Calculated properties

Q: What does DFT-r2SCAN give for AlIr2Mg3 (Fd-3m)?
A: The intensity reflection coefficient at 450 nm is 53 %, the intensity reflection coefficient at 550 nm is 53 %, the intensity reflection coefficient at 633 nm is 54 % and the intensity reflection coefficient at 650 nm is 54 %.

Task: estimate the DFT-r2SCAN result for ZnAg (I41/amd).
Answer: intensity reflection coefficient at 450 nm 66 %, intensity reflection coefficient at 550 nm 76 %, intensity reflection coefficient at 633 nm 80 % and intensity reflection coefficient at 650 nm 80 %

Q: What does DFT-r2SCAN give for Ni9Co7 (Pm-3m)?
A: The intensity reflection coefficient at 450 nm is 62 %, the intensity reflection coefficient at 550 nm is 60 %, the intensity reflection coefficient at 633 nm is 58 % and the intensity reflection coefficient at 650 nm is 60 %.

Task: estimate the r²SCAN+rVV10 result for AgLa4Se2S (P2/m).
Answer: intensity reflection coefficient at 450 nm 24 %, intensity reflection coefficient at 550 nm 18 %, intensity reflection coefficient at 633 nm 52 % and intensity reflection coefficient at 650 nm 56 %

Q: What does DFT-r2SCAN give for AlRuNiFe (F-43m)?
A: The intensity reflection coefficient at 450 nm is 56 %, the intensity reflection coefficient at 550 nm is 55 %, the intensity reflection coefficient at 633 nm is 55 % and the intensity reflection coefficient at 650 nm is 55 %.

Q: What does DFT-r2SCAN give for CuIrZr4 (Cmmm)?
A: The intensity reflection coefficient at 450 nm is 58 %, the intensity reflection coefficient at 550 nm is 61 %, the intensity reflection coefficient at 633 nm is 60 % and the intensity reflection coefficient at 650 nm is 60 %.

Q: What does DFT-r2SCAN give for Sc2Pt5Zn (Pbam)?
A: The intensity reflection coefficient at 450 nm is 63 %, the intensity reflection coefficient at 550 nm is 63 %, the intensity reflection coefficient at 633 nm is 62 % and the intensity reflection coefficient at 650 nm is 62 %.

Task: estimate the DFT-r2SCAN result for ScZn2Sn2 (Cmcm).
Answer: intensity reflection coefficient at 450 nm 67 %, intensity reflection coefficient at 550 nm 64 %, intensity reflection coefficient at 633 nm 63 % and intensity reflection coefficient at 650 nm 62 %

Task: estimate the DFT-r2SCAN result for Pd5LaCaP2 (P4/mmm).
Answer: intensity reflection coefficient at 450 nm 50 %, intensity reflection coefficient at 550 nm 53 %, intensity reflection coefficient at 633 nm 58 % and intensity reflection coefficient at 650 nm 59 %

Q: What does DFT-r2SCAN give for ZnNiSc (Cmcm)?
A: The intensity reflection coefficient at 450 nm is 50 %, the intensity reflection coefficient at 550 nm is 49 %, the intensity reflection coefficient at 633 nm is 53 % and the intensity reflection coefficient at 650 nm is 55 %.

Q: What does DFT-r2SCAN give for Zn2NiCa2 (Ibam)?
A: The intensity reflection coefficient at 450 nm is 52 %, the intensity reflection coefficient at 550 nm is 52 %, the intensity reflection coefficient at 633 nm is 57 % and the intensity reflection coefficient at 650 nm is 59 %.

Task: estimate the r²SCAN+rVV10 result for NbZrSe4 (P2/m).
Answer: intensity reflection coefficient at 450 nm 24 %, intensity reflection coefficient at 550 nm 34 %, intensity reflection coefficient at 633 nm 39 % and intensity reflection coefficient at 650 nm 41 %